Calculated properties

Task: estimate the PBEsol on HSE06 geometries result for a N-on-Al antisite defect in wurtzite aluminum nitride (charge -1, spin 1/2, about Cs symmetry, nucleus: Al with 4 N at 1.89 to 1.90 Å, 5.89 Å from the atom with the most spin, mean of 2 alike) (remark: the isotropic part lacks core polarization).
Answer: isotropic ²⁷Al hyperfine coupling a 3.31 MHz and axial ²⁷Al hyperfine coupling b (A∥ = a + 2b) 0.28 MHz

Q: What does DD-PBE0 on HSE06 geometries give for Sb replacing Al in corundum (aluminum oxide) (charge -3, spin 1/2, about C1 symmetry, nucleus: Al with 6 O at 1.86 to 2.06 Å, 2.75 Å from the atom with the most spin) (remark: this charge is never the stable one; the isotropic part lacks core polarization)?
A: The isotropic ²⁷Al hyperfine coupling a is 91.6 MHz and the axial ²⁷Al hyperfine coupling b (A∥ = a + 2b) is 8.29 MHz.